Calculated properties

cubic K2NiF6(110) surface (Fm-3m), 11.4 Å thick film; GGA-PBEsol; electron affinity 6.43 eV
Sr2Ag2ZrS5 (C2/m), (010) surface, 3.9 Å film; r²SCAN; electron affinity 2.94 eV
rhombohedral ThOI2 (R3m), two-dimensional structure, number of layers: 4; DFT-LDA (remark: doubtful); electron affinity 4.53 eV
PdCl2, neutral Pd-on-Cl antisite in a sheet, 36-atom cell; r²SCAN+rVV10 (remark: doubtful); electron affinity 5.89 eV
RbNaCdO2, (001) film, about 7 Å thick (on the ordered crystal's own axes), with K for the outermost Rb; HISS; electron affinity 1.81 eV
rhombohedral KO3Br(11-20) surface (R3m), 11.9 Å thick film; DFT-LDA; electron affinity 3.37 eV
monoclinic Cs2Po5(001) surface (C2/m), 15.9 Å thick film; r²SCAN; electron affinity 3.10 eV
Janus SnSSe (P3m1), two-dimensional structure, 1L; HSE06@PBE (remark: doubtful); electron affinity 5.13 eV
MgAgP (F-43m), (110) surface, 6.4 Å film; TASK; electron affinity 2.97 eV
monoclinic CaMnF6(010) surface (C2/m), 5.7 Å thick film; HSE; electron affinity 5.18 eV
CdZn2O3 (I-4m2), (100) surface, 6.6 Å film; r²SCAN; electron affinity 4.71 eV
monoclinic ordered Cs0.2Rb0.8F(100) surface (C2/m), 17.4 Å thick film; GGA-PBEsol; electron affinity 1.22 eV
monoclinic PdSnSe4 (P2/m), two-dimensional structure, number of layers: 2; r²SCAN+D3(BJ); electron affinity 5.18 eV
half-Heusler ScNiBi(110) surface, 10.9 Å thick film; HLE16; electron affinity 4.10 eV
K2NiF4-type Ca2SiO4(100) surface (I4/mmm), 7.1 Å thick film; r²SCAN+D3(BJ); electron affinity 1.08 eV
cubic Fr2ScAgCl6(110) surface (Fm-3m), 7.3 Å thick film; HSE; electron affinity 2.90 eV
monoclinic Sc2In2GaN5(110) surface (C2/m), 12.1 Å thick film; r²SCAN+rVV10; electron affinity 3.40 eV
rhombohedral InGa4N2As3(11-20) surface (R3m), 5.6 Å thick film; HSE (remark: doubtful: the cell's symmetry or starting geometry may have kept it from a lower structure); electron affinity 4.19 eV
triclinic HgTeCl (P-1), two-dimensional structure, number of layers: 2; mBEEF; electron affinity 4.59 eV
hexagonal Sr3RhN3(0001) surface (P6_3/m), 13.1 Å thick film; HISS (remark: doubtful); electron affinity 2.79 eV
monoclinic InGa2AlO6(100) surface (C2/c), 9.3 Å thick film; r²SCAN+rVV10; electron affinity 4.35 eV
monoclinic Ta2VO6(010) surface (C2/m), 5.6 Å thick film; TM; electron affinity 2.83 eV
InAl2P2As, (100) film, about 8 Å thick (on the ordered crystal's own axes), with Sb for the outermost As; GGA-PBEsol; electron affinity 4.25 eV
monoclinic K2Sn3Te5(100) surface (C2/m), 13.6 Å thick film; r²SCAN; electron affinity 3.48 eV